Computed values

CoPdAgIn in Pmmm was studied in MACE-MPA-0 (machine-learned potential) (remark: without LO-TO splitting), where its highest-frequency Γ mode without LO–TO splitting equals 175 1/cm.
Rb6OTe2 in P-3m1 (on the lattice of Cs6OTe2) was studied in r2SCAN (remark: without LO-TO splitting), where its highest-frequency Γ mode without LO–TO splitting equals 234 1/cm.
Within PBEsol, CsRbGeBr$_{4}$ in I4mm ((110) plane strained biaxially by +1%) (remark: without LO-TO splitting) is found to have a highest-frequency Γ mode without LO–TO splitting of 126 1/cm.
Within HSE06, ordered CdS$_{0.25}$Se$_{0.75}$ in R3m ((0001) plane strained biaxially by +1%) (remark: without LO-TO splitting) is found to have a highest-frequency Γ mode without LO–TO splitting of 272 1/cm.